Compound  Symmetry  System  Functional  Result
Sc$_{8}$GaS$_{4}$  I4/m  -  isotropic Eliashberg theory in r²SCAN  isotropic Eliashberg T$_{c}$ 0.0 K
Y$_{6}$C$_{3}$Te$_{2}$  C2/m  -  isotropic Eliashberg theory in PBEsol  isotropic Eliashberg T$_{c}$ 0.0 K
La$_{5}$SbTe$_{4}$  I4/m  spin-orbit: if heavy  Eliashberg theory (on r²SCAN's linear response, with PBEsol's spin-orbit correction)  isotropic Eliashberg T$_{c}$ 0.0 K; r2SCAN superconducting critical temperature from the anisotropic Eliashberg equations with any spin–orbit coupling (SOC) correction applied 0.0 K; electron-phonon coupling strength 0.35; logarithmic average phonon frequency ω$_{log}$ in r2SCAN, including any spin-orbit correction 10.1 meV; electronic heat capacity coefficient calculated with r2SCAN, after any correction for spin-orbit interaction 19.80 mJ/(mol K²); electron–phonon coupling constant times mean square phonon energy (r2SCAN, including any spin–orbit correction) 45 meV²
Ti$_{4}$N$_{5}$  I4/m  -  isotropic Eliashberg theory in r²SCAN  isotropic Eliashberg T$_{c}$ 13.4 K
Li$_{3}$ZnAl$_{2}$  I4$_{1}$/amd  spin-orbit: if heavy  isotropic Eliashberg theory in r²SCAN  isotropic Eliashberg T$_{c}$ 0.0 K
Ti$_{3}$SnN$_{2}$  P6$_{3}$/mmc  -  isotropic Eliashberg theory in PBEsol  isotropic Eliashberg T$_{c}$ 15.2 K
Sc$_{4}$TiN$_{5}$  I4/mmm  -  isotropic Eliashberg theory in r²SCAN  isotropic Eliashberg T$_{c}$ 0.6 K